Simulation summary

m-hafnium dioxide, Ir on the Hf site, net magnetization 0 μB (q = +1), 1 μB (q = 0) / HISS (remark: the spin is unsure; a lower electronic state was found; the host also self-traps holes; such barriers missed their lab check, and real ones can be far lower) / classical hole-capture energy barrier from the crossing of the configuration-coordinate curves, initial charge 0 0.08 eV / Marcus barrier for hole capture in charge state 0 0.02 eV
β-trisilicon tetranitride, Os on the Si site, net magnetization 0 μB (q = 0), 1 μB (q = -1) / r2SCAN (remark: the carrier changes its orbital on the way; from an extrapolated curve; such barriers missed their lab check, and real ones can be far lower) / classical electron-capture energy barrier from the crossing of the configuration-coordinate curves, initial charge 0 0.57 eV
monoclinic zirconium oxide (#14), interstitial F, total magnetic moment 2 μB for q = +1 and 1 μB for q = 0, metastable configuration at q = +1 / HSE06 (remark: the same atoms are lower as another defect; the host also self-traps holes; such barriers missed their lab check, and real ones can be far lower) / classical hole-capture energy barrier from the crossing of the configuration-coordinate curves, initial charge 0 0.07 eV
wurtzite GaN (P63mc), vacancy of N next to interstitial H, net spin 0 μB at charge +2 and 1 μB at charge +1 / DD-r2SCAN (remark: one charge is never the lowest (negative U); one vibration describes it poorly; from an extrapolated curve; such barriers missed their lab check, and real ones can be far lower) / classical electron-capture energy barrier from the crossing of the configuration-coordinate curves, initial charge +2 0.01 eV / nonradiative electron capture barrier in the Marcus approximation, charge state +2 before capture 0.01 eV / Marcus barrier for hole capture in charge state +1 0.47 eV
α-aluminium oxide, interstitial C, total magnetic moment 0 μB for q = +4 and 1 μB for q = +3, metastable configuration at q = +4 / HISS (remark: the same atoms are lower as another defect; an unsure charge correction; such barriers missed their lab check, and real ones can be far lower) / classical hole-capture energy barrier from the crossing of the configuration-coordinate curves, initial charge +3 0.01 eV / Marcus barrier for hole capture in charge state +3 0.00 eV
indium gallium zinc oxide (#10), pair made of an O vacancy and Sn on the Ga site, with an ordered cation distribution, O site with local environment 1 Ga + 3 In, mean neighbour distance 2.15 Å, net spin moment 0 μB when the charge is +3 and 1 μB when it is +2, in a metastable geometry when it is +2 / r2SCAN (remark: one charge is never the lowest (negative U); the pair isn't bound at some charges; one vibration describes it poorly; such barriers missed their lab check, and real ones can be far lower) / classical hole-capture energy barrier from the crossing of the configuration-coordinate curves, initial charge +2 0.15 eV
4H-carborundum, pair made of a Si vacancy and P on the C site, on the hexagonal site of C and the quasi-cubic site of Si, magnetic moment 1 μB at charge -2 and 0 μB at charge -3, metastable configuration at charge -3 / DD-r2SCAN (remark: the same atoms are lower as another defect; such barriers missed their lab check, and real ones can be far lower) / classical electron-capture energy barrier from the crossing of the configuration-coordinate curves, initial charge -2 0.03 eV / nonradiative electron capture barrier in the Marcus approximation, charge state -2 before capture 0.03 eV
α-quartz silicon(IV) oxide (#154), pair made of interstitial H and interstitial F, total magnetic moment 1 μB for q = +1 and 0 μB for q = 0, metastable configuration at q = 0 / DD-r2SCAN (remark: from an extrapolated curve; such barriers missed their lab check, and real ones can be far lower) / classical hole-capture energy barrier from the crossing of the configuration-coordinate curves, initial charge 0 0.02 eV
diamond cubic Si (Fd-3m), Ga on Si's site next to interstitial C, net spin 1 μB at charge 0 and 0 μB at charge -1, in a metastable form at charge 0 / r2SCAN (remark: from an extrapolated curve; such barriers missed their lab check, and real ones can be far lower) / classical hole-capture energy barrier from the crossing of the configuration-coordinate curves, initial charge -1 0.55 eV
beta-gallia (#12), C on the O site, at the O site with 4 Ga neighbors (average distance 2.01 Å), spin moment 1 μB in the -1 charge state and 0 μB in the -2 charge state, with the -1 charge state in a metastable structure / r2SCAN (remark: the host also self-traps holes; from an extrapolated curve; such barriers missed their lab check, and real ones can be far lower) / classical hole-capture energy barrier from the crossing of the configuration-coordinate curves, initial charge -2 0.84 eV
zircon-type hafnium(IV) silicate, P on the Si site, net magnetization 1 μB (q = -2), 0 μB (q = -3) / r2SCAN (remark: one charge is never the lowest (negative U); it has rearranged away from the named sites; one vibration describes it poorly; such barriers missed their lab check, and real ones can be far lower) / classical electron-capture energy barrier from the crossing of the configuration-coordinate curves, initial charge -2 0.51 eV / nonradiative electron capture barrier in the Marcus approximation, charge state -2 before capture 0.12 eV / Marcus barrier for hole capture in charge state -3 1.24 eV